crystal, space group, system, functional, remark, result
Mo6PtAg, Pm-3, -, PBEsol+DMFT, -, largest lasting moment of a d shell in the paramagnet 0.098 μB; largest instantaneous moment of a d shell 1.776 μB; mass enhancement of the quasiparticles 1.114
WMoN, P4/nmm, -, PBEsol+DMFT, -, largest lasting moment of a d shell in the paramagnet 0.015 μB; largest instantaneous moment of a d shell 1.708 μB; mass enhancement of the quasiparticles 1.043
SnMoS4, Pm, -, PBEsol+DMFT, -, largest lasting moment of a d shell in the paramagnet 0.209 μB; largest instantaneous moment of a d shell 1.775 μB; mass enhancement of the quasiparticles 1.175
MnSn4, Im-3m, -, PBEsol+DMFT, -, largest lasting moment of a d shell in the paramagnet 2.915 μB; largest instantaneous moment of a d shell 3.189 μB
MoS2, R-3m, on the lattice of HfS2, PBEsol+DMFT, -, largest lasting moment of a d shell in the paramagnet 1.240 μB; largest instantaneous moment of a d shell 2.159 μB; mass enhancement of the quasiparticles 2.239
Ni3AuSn2, P6/mmm, -, PBEsol+DMFT, -, largest lasting moment of a d shell in the paramagnet 0.097 μB; largest instantaneous moment of a d shell 0.972 μB; mass enhancement of the quasiparticles 1.407
Zr3Ti3AgIn, R3, -, PBEsol+DMFT, -, largest lasting moment of a d shell in the paramagnet 0.224 μB; largest instantaneous moment of a d shell 1.670 μB; mass enhancement of the quasiparticles 1.156
MnGaSn, I4mm, -, PBEsol+DMFT, not the ground state, largest lasting moment of a d shell in the paramagnet 1.590 μB; largest instantaneous moment of a d shell 2.471 μB; mass enhancement of the quasiparticles 3.127
Co3AlNi2, P3m1, -, PBEsol+DMFT, -, largest lasting moment of a d shell in the paramagnet 0.934 μB; largest instantaneous moment of a d shell 1.664 μB; mass enhancement of the quasiparticles 2.179
Sc2MnAuC, P4/mmm, at 2 GPa, PBEsol+DMFT, not the ground state, largest lasting moment of a d shell in the paramagnet 2.643 μB; largest instantaneous moment of a d shell 3.032 μB
Au3VSe4, P-43m, (110) in-plane biaxial strain of +0.75%, PBEsol+DMFT, -, largest lasting moment of a d shell in the paramagnet 0.127 μB; largest instantaneous moment of a d shell 1.794 μB
dititanium oxide, P4_2/mnm, -, PBEsol+DMFT, -, largest lasting moment of a d shell in the paramagnet 0.100 μB; largest instantaneous moment of a d shell 1.594 μB; mass enhancement of the quasiparticles 1.250
Nb8Al, Fmmm, -, PBEsol+DMFT, -, largest lasting moment of a d shell in the paramagnet 0.136 μB; largest instantaneous moment of a d shell 1.747 μB; mass enhancement of the quasiparticles 1.118
Cu2VTe2S2, Cmm2, -, PBEsol+DMFT, -, largest lasting moment of a d shell in the paramagnet 0.079 μB; largest instantaneous moment of a d shell 1.798 μB; mass enhancement of the quasiparticles 1.026
ZrNb2Si6, C222, -, PBEsol+DMFT, -, largest lasting moment of a d shell in the paramagnet 0.035 μB; largest instantaneous moment of a d shell 1.715 μB; mass enhancement of the quasiparticles 1.045
cobalt, Pm-3n, -, PBEsol+DMFT, -, largest lasting moment of a d shell in the paramagnet 0.948 μB; largest instantaneous moment of a d shell 1.658 μB; mass enhancement of the quasiparticles 2.535
Cd2Mn3SSe4, R3m, in the Cd2Zn3SSe4 lattice, PBEsol+DMFT, -, largest lasting moment of a d shell in the paramagnet 4.781 μB; largest instantaneous moment of a d shell 4.804 μB
W3MoS4Te4, P3m1, "-3% biaxial strain parallel to (0001), zero out-of-plane strain", PBEsol+DMFT, -, largest lasting moment of a d shell in the paramagnet 0.029 μB; largest instantaneous moment of a d shell 1.752 μB
Nb2C, Pnnm, -, PBEsol+DMFT, -, largest lasting moment of a d shell in the paramagnet 0.000 μB; largest instantaneous moment of a d shell 1.687 μB; mass enhancement of the quasiparticles 1.075
α-titanium, P6_3/mmc, -, PBEsol+DMFT, -, largest lasting moment of a d shell in the paramagnet 0.115 μB; largest instantaneous moment of a d shell 1.677 μB; mass enhancement of the quasiparticles 1.205
W2Mn3CoGa2, I4mm, -, PBEsol+DMFT, -, largest lasting moment of a d shell in the paramagnet 0.275 μB; largest instantaneous moment of a d shell 1.924 μB; mass enhancement of the quasiparticles 1.410
HfNbSe2Te2, P-3m1, -, PBEsol+DMFT, -, largest lasting moment of a d shell in the paramagnet 0.268 μB; largest instantaneous moment of a d shell 1.776 μB; mass enhancement of the quasiparticles 1.164
nickel germanide, P4/nmm, -, PBEsol+DMFT, -, largest lasting moment of a d shell in the paramagnet 0.027 μB; largest instantaneous moment of a d shell 0.979 μB; mass enhancement of the quasiparticles 1.163
Zn2TiSnO6, R3, -, PBEsol+DMFT, -, largest lasting moment of a d shell in the paramagnet 0.000 μB; largest instantaneous moment of a d shell 1.160 μB